K4BrClI2 (space group Cm, No. 8), periodic 1/1 multilayer by DFT (LDA) -> mean bond length at the Cl site for 6-fold coordination 3.123 Å, mean bond length at the Br site for 6-fold coordination 3.222 Å